compound & symmetry & case & method & remark & workfunction [eV] \\
\hline
Sc3BC3 & - & (110)-oriented film, ca. 12 Å thick, in the ordered crystal's own setting & HSE06 hybrid DFT & - & 3.81 \\
In2Hf & - & (001)-oriented film, ~13 Å thick, outermost In replaced by Al & HSE06 hybrid DFT & - & 3.98 \\
Sc5MgSe6 & C2/m & (010) face, t_film = 5.7 Å & r²SCAN+D3(BJ)-ATM & - & 2.91 \\
rubidium copper trifluoride & I4/mcm & (100) face, t_film = 5.9 Å & GGA-PBEsol & - & 6.02 \\
Al2Pd8Sb & C2/m & (100) face, t_film = 13.2 Å & r²SCAN+SOC & - & 4.50 \\
W3B2 & P4/mbm & (101) face, t_film = 7.0 Å & GGA-PBEsol & - & 4.35 \\
CoRuMnV & F-43m & (110) face, t_film = 8.2 Å & DFT-LDA & doubtful & 4.79 \\
WTi4Ge3 & I4/mcm & (101) face, t_film = 6.8 Å & r²SCAN+SOC & - & 3.88 \\
Hf3C2N & P-3m1 & (10-10) face, t_film = 11.2 Å & DFT-LDA & - & 4.55 \\
Al3NiY3Ge2 & P-62m & (10-10) face, t_film = 6.0 Å & HSE12s & - & 3.39 \\
iridium & - & (0001)-oriented film, ~13 Å thick, outermost Ir replaced by Ru & HISS+SOC & - & 4.90 \\
Pt2RuSc3 & - & (10-10)-oriented film, thickness ≈ 12 Å, indexed as {211} in the underlying cubic cell, Cu substituted for the outermost Pt & MS1 & - & 3.38 \\
CuNiCo4 & P3m1 & (11-20) face, t_film = 4.9 Å & r2SCAN meta-GGA & - & 4.50 \\
Cu5Ag & Amm2 & (010) face, t_film = 6.6 Å & r2SCAN meta-GGA & - & 4.30 \\
AlB2N2P & I-4m2 & (100) face, t_film = 4.5 Å & HISS & doubtful & 4.85 \\
AlMo2 & P-3m1 & (10-11) face, t_film = 8.8 Å & r2SCAN meta-GGA & - & 3.90 \\
SnPt2Ca2 & Immm & (100) face, t_film = 4.4 Å & r²SCAN+SOC & - & 3.29 \\
Sc6Te3SeS2 & C2/m & (010) surface, 17.4 Å film & HSE06 hybrid DFT & - & 3.06 \\
AuCu3-type Sn3U & - & (111) face, t_film = 5.2 Å & DFT-LDA & not the ground state & 4.27 \\
AuNiPdTi & I-4m2 & (100) face, t_film = 9.6 Å & optB86b-vdW & - & 4.68 \\
InZnY2 & P4/mmm & (110) face, t_film = 10.1 Å & HSE06 hybrid DFT & - & 3.73 \\
In4GaTe3Se2 & R3m & (010) surface, 8.4 Å film & DFT-LDA & - & 4.73 \\
copper(III) fluoride & C2/m & two-dimensional crystal, 1 monolayer & DFT-LDA & doubtful & 9.13 \\
In6AuPd5 & P2/m & (001) face, t_film = 7.0 Å & r2SCAN meta-GGA & - & 4.48 \\
Sr6Sb3O2 & - & (101)-oriented film, slab thickness of about 15 Å, indexed in the ordered cell, O atoms nearest the surface replaced with N & HSEsol & - & 3.59 \\
TiNiCuAl & - & (110) film, about 8 Å thick, with Co for the outermost Al & r2SCAN meta-GGA & doubtful & 4.40 \\
BaCuSe2 & - & (001) film, about 9 Å thick (on the ordered crystal's own axes), with S for the outermost Se & HISS & - & 5.32 \\
CoRh2Ru & R-3m & (11-20) face, t_film = 4.0 Å & r2SCAN meta-GGA & doubtful & 4.43 \\
GaNi2Ca & P63/mmc & (10-10) face, t_film = 10.6 Å & HISS & - & 3.17 \\
NiCo4Ru & Amm2 & (110) face, t_film = 6.4 Å & vdW-DF2 & - & 5.04 \\
HfTiCN & P4/mmm & (110) face, t_film = 8.8 Å & r2SCAN meta-GGA & - & 3.03 \\
Hf2PbC & P63/mmc & (11-20) surface, 6.7 Å film & r²SCAN+rVV10+SOC & - & 3.68 \\